DFT results

crystal & space group & system & method & remark & result \\
\hline
TaW₂CN₂ & P6̄m2, no. 187 & lattice fixed to that of TaNb₂CN₂ & r2SCAN & - & density of states within about 0.2 eV of the Fermi level 0.320 states/eV per atom \\
hcp elemental thallium & - & - & MS2 & - & density of states within about 0.2 eV of the Fermi level 0.424 states/eV per atom; mean Fermi velocity 11.30 10⁵ m/s \\
YPd₂In & Fm3̄m, no. 225 & lattice fixed to that of YAu₂In & WC & - & density of states within about 0.2 eV of the Fermi level 0.532 states/eV per atom; mean Fermi velocity 6.640 10⁵ m/s \\
Hf₂MoC₂N & I4mm, no. 107 & - & PBEsol & - & density of states within about 0.2 eV of the Fermi level 0.349 states/eV per atom; shear modulus (Hill average) 183.9 GPa; Young's modulus (Hill average) 455.6 GPa; elastic constant C11 558.5 GPa; elastic constant C12 245.7 GPa; elastic constant C13 108.6 GPa \\
AlB2-type molybdenum diboride & - & pressurized to 4 GPa & PBEsol & - & density of states within about 0.2 eV of the Fermi level 0.476 states/eV per atom; mean Fermi velocity 6.670 10⁵ m/s; Drude plasma energy (mean over directions) 8.435 eV; Drude plasma energy (in the basal plane) 8.056 eV; Drude plasma energy (along c) 9.146 eV; resistivity times mean free path, ρλ (mean over directions) 5.110 10⁻¹⁶ Ω m² \\
rock-salt zirconium(III) nitride & Fm3̄m, no. 225 & pressurized to 5 GPa & PBE & - & density of states within about 0.2 eV of the Fermi level 0.314 states/eV per atom; mean Fermi velocity 10.73 10⁵ m/s \\
TaMo₃ & P4/mmm, no. 123 & - & r2SCAN & doubtful & density of states within about 0.2 eV of the Fermi level 0.480 states/eV per atom \\
RhAl (rhodium aluminide) & P6₃/mmc, no. 194 & - & WC & - & density of states within about 0.2 eV of the Fermi level 0.660 states/eV per atom \\
NbC (columbium carbide) & Cmcm, no. 63 & - & RPBE & - & density of states within about 0.2 eV of the Fermi level 0.372 states/eV per atom; mean Fermi velocity 5.390 10⁵ m/s \\
NaZnSb (sodium zinc antimonide) & P4/nmm, no. 129 & - & r2SCAN & - & density of states within about 0.2 eV of the Fermi level 0.064 states/eV per atom \\
TiAlCu₂ & P4mm, no. 99 & - & LDA (VWN) & - & density of states within about 0.2 eV of the Fermi level 0.633 states/eV per atom; mean Fermi velocity 3.749 10⁵ m/s \\
MgCu2-type ScAl₂ & - & - & LDA & - & density of states within about 0.2 eV of the Fermi level 0.613 states/eV per atom \\